Simulation summary

Crystal  Functional  Separation work [J m-2]  Shortest film–substrate distance [Å]  Dipole potential step across the interface [eV]
tetragonal AgLaOS(102)/cubic InP(110)  r2SCAN+rVV10  0.824  2.23  -0.941